At the counterpoise-corrected MP2/CBS with CCSD(T) correction for pairs and strains level, (HF)(H2O)2 shows a binding per molecule of 24.1 kJ/mol.
At the RPBE level, CaDyNi4(111) surface in F-43m shows a barrier to splitting gaseous N2 in RPBE of 0.80 eV, a barrier to splitting adsorbed N2 in RPBE of 1.73 eV, a transition-state energy for splitting N2 in RPBE of 0.80 eV, an adsorption energy of whole N2 in RPBE of -0.93 eV and an energy of N2's fragments side by side in RPBE of 0.68 eV.
At the DFT-LDA level, MgNiSi in Pnma shows a formation energy of -0.50 eV/atom.
At the r2SCAN meta-GGA level, LaPdSi3 in I4mm (species: O2) shows an energy given off on taking up O2 of 9.76 eV per molecule and a mass that the first step takes up as O2 of 4.0 %.
According to optB86b-vdW, scrutinyite (lead(IV) oxide) has a density of 9.44 g/cm³, an energy above competing phases of -18 meV/atom and a states at Fermi level of 0.06 per eV per atom. Experiment gives it a density of 9.8 g/cm³ (α, columbite, X-ray density).
At the VASP (PBEsol) level, boron-doped diamond (C) with [B] = 10^19.65 cm⁻³ grown at 1700 °C shows a log10 of the holes per cm³ of 18.68 and a supersaturation of -0.613 eV.
According to r2SCAN meta-GGA, La2Cu2In in P4/mbm has a formation energy of -0.37 eV/atom.
According to VASP (HSE06, coarse mesh), InSb under −0.4% strain has a radiative coefficient B of 0.440 10⁻¹⁰ cm³/s, a log10 of the direct hole Auger coefficient Cp of -26.26 cm⁶/s and a height of the lowest X or L valley of 0.677 eV.